Computed values

Calculations on a substitutional N impurity at the O site neighboring a substitutional Y impurity at the Zr site in monoclinic ZrO$_{2}$ in P2$_{1}$/c, No. 14 (charge -1, spin 1/2, on the O site with 4 Zr at a mean 2.21 Å, about C1 symmetry, nucleus: O with 4 Zr at 2.14 to 2.34 Å, 2.62 Å from the atom with the most spin) with DD-PBE0 on HSE06 geometries (remark: this charge is never the stable one) yield an isotropic ¹⁷O hyperfine coupling a of -12.3 MHz, an axial ¹⁷O hyperfine coupling b (A∥ = a + 2b) of -5.42 MHz, a quadrupole coupling eQVzz/h of ¹⁷O of -0.78 MHz and a net spin on the atom (in its Voronoi cell) of 0.031 electrons.

With DD-PBE0 on HSE06 geometries, we obtain for Y on Al's site next to interstitial O in alpha-Al2O3 in R-3c (charge -1, spin 1/2, about C1 symmetry, nucleus: O with 2 Al at 1.85 Å, 1 O at 1.86 Å and 1 Y at 2.18 Å, part of the defect, 1.86 Å from the atom with the most spin) (remark: this charge is never the stable one) an isotropic ¹⁷O hyperfine coupling a of -111 MHz, an axial ¹⁷O hyperfine coupling b (A∥ = a + 2b) of -76.3 MHz, a quadrupole coupling eQVzz/h of ¹⁷O of -5.65 MHz and a net spin on the atom (in its Voronoi cell) of 0.431 electrons.

Calculations on a substitutional W impurity at the Hf site neighboring a Hf monovacancy in ZrHfO$_{4}$ in Pc, No. 7 (polar orthorhombic phase, Hf and Zr in alternate (001) planes, charge -3, spin 1/2, about C1 symmetry, nucleus: O with 1 W at 2.07 Å, 2 Zr at 2.16 to 2.35 Å and 1 Hf at 2.29 Å, 2.07 Å from the atom with the most spin) with DD-PBE0 on HSE06 geometries yield an isotropic ¹⁷O hyperfine coupling a of 1.05 MHz, an axial ¹⁷O hyperfine coupling b (A∥ = a + 2b) of -4.83 MHz, a quadrupole coupling eQVzz/h of ¹⁷O of -2.05 MHz and a net spin on the atom (in its Voronoi cell) of 0.040 electrons.

With PBEsol on HSE06 geometries, we obtain for an O monovacancy neighboring an O monovacancy in zircon (ZrSiO$_{4}$) (charge -1, spin 1/2, about C2 symmetry, nucleus: O with 1 Si at 1.63 Å and 2 Zr at 2.14 to 2.27 Å, 4.03 Å from the atom with the most spin, mean of 2 alike) (remark: this charge is never the stable one) an isotropic ¹⁷O hyperfine coupling a of -4.75 MHz, an axial ¹⁷O hyperfine coupling b (A∥ = a + 2b) of -0.44 MHz and a net spin on the atom (in its Voronoi cell) of 0.007 electrons.

Calculations on a substitutional Lu impurity at the Hf site neighboring a substitutional Nb impurity at the Hf site in baddeleyite-type HfO$_{2}$ (charge +1, spin 1/2, about C1 symmetry, nucleus: O with 1 Nb at 1.89 Å, 1 Hf at 2.21 Å and 1 Lu at 2.21 Å, 2.85 Å from the atom with the most spin) with DD-PBE0 on HSE06 geometries yield an isotropic ¹⁷O hyperfine coupling a of -4.96 MHz, an axial ¹⁷O hyperfine coupling b (A∥ = a + 2b) of -4.38 MHz, a quadrupole coupling eQVzz/h of ¹⁷O of -0.84 MHz and a net spin on the atom (in its Voronoi cell) of 0.024 electrons.

With DD-PBE0 on HSE06 geometries, we obtain for a substitutional In impurity at the Sn site neighboring a substitutional N impurity at the O site in rutile SnO$_{2}$ in P4$_{2}$/mnm, No. 136 (charge +3, spin 1/2, about C1 symmetry, nucleus: O with 1 N at 1.34 Å and 2 Sn at 2.16 to 2.35 Å, 1.34 Å from the atom with the most spin) an isotropic ¹⁷O hyperfine coupling a of -24.6 MHz, an axial ¹⁷O hyperfine coupling b (A∥ = a + 2b) of -36.8 MHz, a quadrupole coupling eQVzz/h of ¹⁷O of -11.3 MHz and a net spin on the atom (in its Voronoi cell) of 0.203 electrons.

Calculations on a substitutional La impurity at the Hf site in HfSiO$_{4}$ in I4$_{1}$/amd, No. 141 (charge +1, spin 1, about C1 symmetry, nucleus: O with 1 Si at 1.60 Å, 1 Hf at 2.12 Å and 1 La at 2.44 Å, 2.42 Å from the atom with the most spin) with r2SCAN on HSE06 geometries (remark: the defect's images may have set the spin's place; in a test radical the isotropic part was over 25% off the all-electron value) yield an isotropic ¹⁷O hyperfine coupling a of -5.04 MHz and an axial ¹⁷O hyperfine coupling b (A∥ = a + 2b) of -8.82 MHz.

With HSE06 hybrid DFT, we obtain for a substitutional Os impurity at the Ti site in rutile (TiO$_{2}$) (charge +3, spin 1/2, about D2h symmetry, nucleus: O with 3 Ti at 1.93 to 2.00 Å, 3.5 Å from the atom with the most spin, mean of 4 alike) an isotropic ¹⁷O hyperfine coupling a of -0.13 MHz, an axial ¹⁷O hyperfine coupling b (A∥ = a + 2b) of -0.70 MHz, a net spin on the atom (in its Voronoi cell) of 0.003 electrons and a net p spin on the atom (in its PAW sphere) of 0.002 electrons.

Calculations on a substitutional Hf impurity at the Si site neighboring a substitutional Hf impurity at the Si site in low quartz (SiO$_{2}$) (charge -1, spin 1/2, about C1 symmetry, nucleus: O with 1 Si at 1.58 Å and 1 Hf at 1.95 Å, 3.7 Å from the atom with the most spin) with HSE06 hybrid DFT yield an isotropic ¹⁷O hyperfine coupling a of -28.1 MHz, an axial ¹⁷O hyperfine coupling b (A∥ = a + 2b) of -3.06 MHz, a quadrupole coupling eQVzz/h of ¹⁷O of -3.03 MHz, a field-gradient asymmetry η of 0.23, a net spin on the atom (in its Voronoi cell) of 0.069 electrons and a net s spin on the atom (in its PAW sphere) of 0.003 electrons.

Calculations on a substitutional Sc impurity at the Mg site neighboring a substitutional Sc impurity at the Mg site in MgO (charge +1, spin 1/2, about D2h symmetry, nucleus: O with 5 Mg at 2.09 to 2.13 Å and 1 Sc at 2.17 Å, 2.17 Å from the atom with the most spin, mean of 4 alike) with HSE06 hybrid DFT yield an isotropic ¹⁷O hyperfine coupling a of 0.51 MHz, an axial ¹⁷O hyperfine coupling b (A∥ = a + 2b) of -1.88 MHz, a quadrupole coupling eQVzz/h of ¹⁷O of -0.35 MHz, a field-gradient asymmetry η of 0.22, a net spin on the atom (in its Voronoi cell) of 0.016 electrons and a net p spin on the atom (in its PAW sphere) of 0.005 electrons.

With HSE06 hybrid DFT, we obtain for a substitutional Tc impurity at the Zn site in ZnO (charge +3, spin 1, about C3v symmetry, nucleus: O with 1 Tc at 1.98 Å and 3 Zn at 2.09 Å, 1.98 Å from the atom with the most spin) an isotropic ¹⁷O hyperfine coupling a of -3.36 MHz, an axial ¹⁷O hyperfine coupling b (A∥ = a + 2b) of 4.97 MHz, a quadrupole coupling eQVzz/h of ¹⁷O of -2.68 MHz, a field-gradient asymmetry η of 0.00, a net spin on the atom (in its Voronoi cell) of 0.109 electrons and a net s spin on the atom (in its PAW sphere) of 0.001 electrons.

With HSE06 hybrid DFT, we obtain for a substitutional Si impurity at the La site neighboring the O self-interstitial in hexagonal La$_{2}$O$_{3}$ (charge 0, spin 1/2, about C1 symmetry, nucleus: O with 1 O at 2.20 Å and 5 La at 2.49 to 2.84 Å, with the most spin) (remark: this charge is never the stable one) an isotropic ¹⁷O hyperfine coupling a of -86.4 MHz, an axial ¹⁷O hyperfine coupling b (A∥ = a + 2b) of -85.5 MHz, a quadrupole coupling eQVzz/h of ¹⁷O of -8.98 MHz, a field-gradient asymmetry η of 0.07, a net spin on the atom (in its Voronoi cell) of 0.555 electrons and a net s spin on the atom (in its PAW sphere) of 0.014 electrons.

With HSE06 hybrid DFT, we obtain for a substitutional C impurity at the N site neighboring a substitutional O impurity at the N site in BN in F$\bar{4}$3m, No. 216 (charge +1, spin 1/2, about C1 symmetry, nucleus: O with 4 B at 1.61 to 1.67 Å, part of the defect, 2.58 Å from the atom with the most spin) an isotropic ¹⁷O hyperfine coupling a of 0.94 MHz, an axial ¹⁷O hyperfine coupling b (A∥ = a + 2b) of -0.37 MHz, a quadrupole coupling eQVzz/h of ¹⁷O of 0.88 MHz, a field-gradient asymmetry η of 0.33, a net spin on the atom (in its Voronoi cell) of 0.001 electrons and a net p spin on the atom (in its PAW sphere) of 0.001 electrons.

With DD-PBE0 on HSE06 geometries, we obtain for Be on Ga's site next to S on O's site in β-Ga2O3 in C2/m (charge 0, spin 1/2, on the Ga site with 4 O at a mean 1.84 Å and the O site with 3 Ga at a mean 1.91 Å, about Cs symmetry, nucleus: O with 3 Ga at 1.84 to 1.93 Å, 3.07 Å from the atom with the most spin, mean of 2 alike) (remark: this charge is never the stable one) an isotropic ¹⁷O hyperfine coupling a of -6.44 MHz, an axial ¹⁷O hyperfine coupling b (A∥ = a + 2b) of -3.07 MHz, a quadrupole coupling eQVzz/h of ¹⁷O of 6.72 MHz and a net spin on the atom (in its Voronoi cell) of 0.018 electrons.

With HSE06 hybrid DFT, we obtain for an O monovacancy neighboring an Y monovacancy in cubic Y$_{2}$O$_{3}$ in Ia$\bar{3}$, No. 206 (charge 0, spin 1/2, on the Y site with 6 O at a mean 2.28 Å, about C1 symmetry, nucleus: O with 3 Y at 2.18 to 2.21 Å, 3.18 Å from the atom with the most spin) (remark: this charge is never the stable one) an isotropic ¹⁷O hyperfine coupling a of -4.50 MHz, an axial ¹⁷O hyperfine coupling b (A∥ = a + 2b) of -4.30 MHz, a quadrupole coupling eQVzz/h of ¹⁷O of -0.76 MHz, a field-gradient asymmetry η of 0.40, a net spin on the atom (in its Voronoi cell) of 0.024 electrons and a net s spin on the atom (in its PAW sphere) of 0.001 electrons.

Calculations on a substitutional vanadium impurity at the Ge site in rutile GeO$_{2}$ in P4$_{2}$/mnm, No. 136 (charge 0, spin 1/2, about D2h symmetry, nucleus: O with 3 Ge at 1.88 to 1.91 Å, 3.34 Å from the atom with the most spin, mean of 4 alike) with PBEsol on HSE06 geometries yield an isotropic ¹⁷O hyperfine coupling a of -0.76 MHz, an axial ¹⁷O hyperfine coupling b (A∥ = a + 2b) of -0.22 MHz, a quadrupole coupling eQVzz/h of ¹⁷O of 7.82 MHz and a net spin on the atom (in its Voronoi cell) of 0.001 electrons.